GaLiSSe (space group P3m1), ε_biax = -1% in the (0001) plane by LDA => volume 19.6 Å3/atom